Simulation summary

[GGA-PBEsol] BaCuIn₃ (Pm3̄m, no. 221): polarization-averaged intraband plasma energy = 5.791 eV, (ρλ)_avg over directions = 10.93 10⁻¹⁶ Ω m², Voigt-Reuss-Hill Poisson ratio ν_VRH = 0.399, aggregate compressional wave velocity VP = 2.906 km/s, vt (polycrystal) = 1.191 km/s, θD from the mean sound velocity = 133.8 K
[LDA] Al₂NP (P4̄m2, no. 115): polarization-averaged intraband plasma energy = 1.601 eV, in-plane Drude plasma frequency = 1.654 eV, Drude plasma frequency for light polarized along c = 1.490 eV, (ρλ)_avg over directions = 87.73 10⁻¹⁶ Ω m², basal-plane ρλ = 72.90 10⁻¹⁶ Ω m², ρ0λ along c = 147.9 10⁻¹⁶ Ω m²